Within r²SCAN, Fe₂YLaSi₂ (P4mm) (remark: metallic, and in good metals electrons carry most of the heat) is found to have a bulk over shear modulus of 1.91, a longitudinal sound speed of 4.71 km/s, a transverse sound speed of 2.62 km/s, a mean sound speed of 2.91 km/s, a Debye temperature of 322 K and a minimum lattice thermal conductivity of 0.76 W/(m K).
Within r²SCAN, MnNb₃ (Immm) is found to have a calculated band gap of 0.00 eV.
Cu₂ZrSc₃ (P4/mmm) was studied in r²SCAN, where its plasma frequency equals 3.24 eV, its rms Fermi velocity equals 3.18 ×10⁵ m/s, its resistivity times mean free path equals 15.9 ×10⁻¹⁶ Ω m², its lowest plasma frequency equals 2.72 eV, its highest plasma frequency equals 3.48 eV and its resistivity times mean free path along best axis equals 14.1 ×10⁻¹⁶ Ω m².
Within r2SCAN+U, EuMn7O12 (Im-3) is found to have a volume of 10.3 Å³ per atom.
AuBi₈AsCl₉ (P2₁/c) was studied in r2SCAN+rVV10, where its field gradient Vzz (As) equals -3.98 ×10²¹ V/m², its field gradient's asymmetry (As) equals 0.16, its quadrupole coupling size (As) equals 29.9 MHz and its highest NQR line (As) equals 15.0 MHz.
Ga₃Pt₄MgY₂ (P4̄m2) was studied in r²SCAN, where its states at the Fermi level equals 0.40 per eV per atom.
Within r²SCAN, La5Mg4Ag4 (I4/m) is found to have a formation energy of -0.20 eV per atom.
CaScAs (I4/mmm) was studied in r²SCAN, where its plasma frequency equals 2.55 eV, its rms Fermi velocity equals 3.57 ×10⁵ m/s, its resistivity times mean free path equals 29.6 ×10⁻¹⁶ Ω m², its lowest plasma frequency equals 1.11 eV, its highest plasma frequency equals 3.02 eV and its resistivity times mean free path along best axis equals 21.5 ×10⁻¹⁶ Ω m².
MnSrCs₂Br₆ (P3̄m1) was studied in r2SCAN+U+rVV10, where its electron effective mass equals 7.00 electron masses.
Within r2SCAN+rVV10 shifted to the HSE06 gap, Rb3NaU3S8 (R-3m) is found to have a calculated onset above band gap of 0.15 eV, an onset of direct absorption at 10 per μm of 2.58 eV, a direct absorption at 589 nm of 0.00 per μm and an efficiency of an ideal solar cell 0.5 μm thick by direct absorption of 11.4 %.
Within r²SCAN, Nb₂RaFr₂O₇ (C2/m) is found to have a nearest neighbours (Nb–O) of 1.83 Å, a nearest neighbours (Ra–O) of 2.89 Å and a nearest neighbours (Fr–O) of 2.95 Å.
Ag₅Eu (P6/mmm) was studied in r²SCAN, where its bulk modulus equals 74 GPa.